r2SCAN+rVV10 gives monoclinic RbTaOF4 [C2/m] an E_f of -3.42 eV per atom.

r²SCAN predicts that Li2PbO2 [Pmn21] has an E_f of -1.65 eV per atom.

r²SCAN gives tetragonal CaYNi4Si4 [P4/mmm] an E_f of -0.76 eV per atom.

r²SCAN gives rhombohedral Li5Pt3 [R-3m] an E_f of -0.53 eV per atom.

r²SCAN gives YIrSi [P-6m2] an E_f of -1.03 eV per atom.

r²SCAN predicts that SrMnGe [Amm2] has an E_f of -0.49 eV per atom.

r²SCAN predicts that rhombohedral Ba2LaSbO6 [R-3] has an E_f of -2.86 eV per atom.

r2SCAN+U gives Li4Fe2Zr2O9 [P-1] an E_f of -2.62 eV per atom.

r2SCAN+D4 gives monoclinic GeSb3AsTe4 [Cm] an E_f of -0.06 eV per atom.

LAK gives orthorhombic LiBeP [Pnma] an E_f of -0.59 eV per atom.

r2SCAN+rVV10 predicts that rhombohedral cesium tin chloride (CsSnCl3) [R3c] has an E_f of -1.71 eV per atom.

PBE gives orthorhombic Eu2Si [Pnma] an E_f of -0.49 eV per atom.

r²SCAN predicts that tetragonal ThRe2Si2 [I4/mmm] has an E_f of -0.51 eV per atom.

PBE predicts that hexagonal UHfTa2C4 [P63/mmc] has an E_f of -0.65 eV per atom.

PBE predicts that tetragonal Ti2RhIr [I4/mmm] has an E_f of -0.81 eV per atom.

r²SCAN gives Pt2ZnBi2 [Immm] an E_f of -0.23 eV per atom.

r2SCAN+rVV10 gives PdBr2 [C2/m] an E_f of -0.36 eV per atom. Experimentally, PdBr2 (P21/c) has a formation enthalpy of -0.36 eV/atom (298 K).

r2SCAN+U predicts that monoclinic Co(HF2)3 [C2/m] has an E_f of -1.79 eV per atom.

r²SCAN predicts that trigonal LiCu2P [P-3m1] has an E_f of -0.33 eV per atom.

r²SCAN gives hexagonal lithium potassium sulfate an E_f of -2.05 eV per atom.

r²SCAN gives cubic LiCu2Al [Fm-3m] an E_f of -0.21 eV per atom.

r²SCAN gives monoclinic Fe(OH)2F [Cc] an E_f of -1.55 eV per atom.

r2SCAN+rVV10 gives LiNdSb2 [P4/nmm] an E_f of -1.01 eV per atom.

r²SCAN predicts that orthorhombic Na3AlAs2 [Ibam] has an E_f of -0.67 eV per atom.

r2SCAN+rVV10 gives orthorhombic NiFeSe2 [Pmma] an E_f of -0.29 eV per atom.

PBEsol gives monoclinic Er11Au3 [P21/m] an E_f of -0.40 eV per atom.

r2SCAN+U+rVV10 gives Mg4NiO4(OH)2 [P-3m1] an E_f of -2.32 eV per atom.

PBE gives tetragonal YFe4B4 [P42/n] an E_f of -0.49 eV per atom.

r²SCAN gives rhombohedral Na2SiTeO6 [R3] an E_f of -1.97 eV per atom.

r2SCAN+rVV10 predicts that monoclinic RbMo2Br7 [C2] has an E_f of -1.02 eV per atom.

r2SCAN+rVV10 predicts that orthorhombic MnI2·2H2O [Imm2] has an E_f of -0.97 eV per atom. Measurements on MnI2(H2O)2 (phase not stated) find a formation enthalpy of -201.4 kcal/mol, or -0.9704 eV/atom (298 K).

HSEsol gives Li2AuP [C2/c] an E_f of -0.62 eV per atom.